First-principles data

Nb5W (Cmmm)
functional: DFT-r2SCAN
imaginary dielectric function ε2 (interband only) at 3 eV: 20
imaginary dielectric function ε2 (interband only) at 5 eV: 25

La2RhZnIn (P21/m)
functional: DFT-r2SCAN
imaginary dielectric function ε2 (interband only) at 3 eV: 12
imaginary dielectric function ε2 (interband only) at 5 eV: 7.7

NdAuAs2 (No. 62)
functional: DFT-r2SCAN
imaginary dielectric function ε2 (interband only) at 3 eV: 18
imaginary dielectric function ε2 (interband only) at 5 eV: 9.1

YNiGa3 (No. 62)
functional: DFT-r2SCAN
imaginary dielectric function ε2 (interband only) at 0.5 eV: 61
imaginary dielectric function ε2 (interband only) at 0.75 eV: 46
imaginary dielectric function ε2 (interband only) at 1 eV: 31
imaginary dielectric function ε2 (interband only) at 1.25 eV: 27
imaginary dielectric function ε2 (interband only) at 1.5 eV: 23
imaginary dielectric function ε2 (interband only) at 2 eV: 20

monoclinic TaTe2 (No. 12)
functional: r²SCAN+rVV10
imaginary dielectric function ε2 (interband only) at 0.5 eV: 38
imaginary dielectric function ε2 (interband only) at 0.75 eV: 26
imaginary dielectric function ε2 (interband only) at 1 eV: 16
imaginary dielectric function ε2 (interband only) at 1.25 eV: 11
imaginary dielectric function ε2 (interband only) at 1.5 eV: 10
imaginary dielectric function ε2 (interband only) at 2 eV: 13

SrNiRh2Ga4 (R-3m)
functional: DFT-r2SCAN
imaginary dielectric function ε2 (interband only) at 0.5 eV: 49
imaginary dielectric function ε2 (interband only) at 0.75 eV: 32
imaginary dielectric function ε2 (interband only) at 1 eV: 32
imaginary dielectric function ε2 (interband only) at 1.25 eV: 23
imaginary dielectric function ε2 (interband only) at 1.5 eV: 21
imaginary dielectric function ε2 (interband only) at 2 eV: 12

ScAu2Sb (P4/mmm)
functional: DFT-r2SCAN
imaginary dielectric function ε2 (interband only) at 0.5 eV: 58
imaginary dielectric function ε2 (interband only) at 0.75 eV: 45
imaginary dielectric function ε2 (interband only) at 1 eV: 44
imaginary dielectric function ε2 (interband only) at 1.25 eV: 30
imaginary dielectric function ε2 (interband only) at 1.5 eV: 25
imaginary dielectric function ε2 (interband only) at 2 eV: 18

FePt (No. 12)
functional: DFT-r2SCAN
imaginary dielectric function ε2 (interband only) at 3 eV: 16
imaginary dielectric function ε2 (interband only) at 5 eV: 7.1